Simulation summary

DFT-r2SCAN run on monoclinic Pd4Pt3 in C2/m, monoclinic finished: states at the Fermi level per eV per atom of its element (Pd 4d) = 1.15, states at the Fermi level per eV per atom of its element (Pt 5d) = 1.34
r²SCAN+rVV10 run on hexagonal Bi2Ga in P6/mmm, hexagonal finished: states at the Fermi level per eV per atom of its element (Ga 4s) = 0.057, states at the Fermi level per eV per atom of its element (Ga 4p) = 0.39, states at the Fermi level per eV per atom of its element (Bi 6s) = 0.046, states at the Fermi level per eV per atom of its element (Bi 6p) = 0.41
DFT-r2SCAN run on orthorhombic AlZn3 in Pmmm, orthorhombic finished: states at the Fermi level per eV per atom of its element (Zn 3d) = 0.011, states at the Fermi level per eV per atom of its element (Al 3p) = 0.30
DFT-r2SCAN run on hexagonal RuY in P63/mmc, hexagonal finished: states at the Fermi level per eV per atom of its element (Y 4d) = 0.30, states at the Fermi level per eV per atom of its element (Ru 4d) = 0.35
DFT-r2SCAN run on MgTi4Zn5 in P4/mmm finished: states at the Fermi level per eV per atom of its element (Ti 3d) = 0.72, states at the Fermi level per eV per atom of its element (Zn 3d) = 0.010
DFT-r2SCAN run on hexagonal La10Sb3Si3 in P-62m, hexagonal finished: states at the Fermi level per eV per atom of its element (La 5d) = 0.90, states at the Fermi level per eV per atom of its element (La 4f) = 0.075, states at the Fermi level per eV per atom of its element (Si 3p) = 0.15, states at the Fermi level per eV per atom of its element (Sb 5s) = 0.010, states at the Fermi level per eV per atom of its element (Sb 5p) = 0.093
r²SCAN+rVV10 run on tetragonal InS4Y8 in I4/m, tetragonal finished: states at the Fermi level per eV per atom of its element (Y 4d) = 0.61, states at the Fermi level per eV per atom of its element (In 5s) = 0.015, states at the Fermi level per eV per atom of its element (In 5p) = 0.18, states at the Fermi level per eV per atom of its element (S 3p) = 0.052
DFT-r2SCAN run on CrSiPO in P4/nmm finished: states at the Fermi level per eV per atom of its element (Cr 3d) = 0.16, states at the Fermi level per eV per atom of its element (Si 3p) = 0.24, states at the Fermi level per eV per atom of its element (P 3p) = 0.076, states at the Fermi level per eV per atom of its element (O 2p) = 0.021